Measurements on TiN (Fm-3m) find a = 4.239 Å (293 K) and a density of 5.43 g/cm³ (theoretical density). According to PBE, TiN has a lattice constant a of 4.251 Å, a density of 5.349 g/cm³, a mean distance to the nearest neighbour of 2.126 Å and a shortest distance between two atoms of 2.126 Å.

According to PBEsol, a neutral niobium vacancy defect (VNb) (12-fold site) in Nb₅Se₄ [I4/m] (supercell of 27 atoms) has a mean outward shift of the defect site's first shell of neighbours of -0.011 Å and a largest shift of a host atom of 0.083 Å.

According to PBE, CuAu-ordered Ga2SbAs [P-4m2] has a highest zone-centre vibration of the computed cell of 229.0 cm⁻¹ and an energy of mixing from GaSb and GaAs in the F-43m structure of 30.54 meV/atom.

Measurements on undoped SiO2 (quartz, P3121) find a band gap of 9.0 eV (approximate). According to HSE06@PBE, a neutral Si vacancy (site 1 of 2) in SiO2 [P-1] (36-atom cell) has a calculated widest gap near the Fermi level of 3.889 eV, a calculated gap between filled and empty levels of 2.127 eV and a net spin moment of the cell of 4 μB.

At the SevenNet-0 (machine-learned potential) level, WHfCN [P3m1] shows an elastic constant C44 of 68.61 GPa.

According to rev-vdW-DF2, a neutral selenium vacancy defect (VSe) (site 3 of 3) in Ga₂In₂SSe₃ [P3m1] (32-atom supercell, elemental reference states) (remark: doubtful: it includes the strain energy of another functional's geometry) has a formation energy of 2.81 eV.

According to r2SCAN, SnGeSiN₄ [P2₁/m] has a volume of 13.0 Å³ per atom.

According to LDA, the (0001) facet of CuAu₂ [P3̄m1] (t_film = 13.2 Å) (remark: doubtful: it includes the strain energy of another functional's geometry) has a surface energy of 0.95 J/m².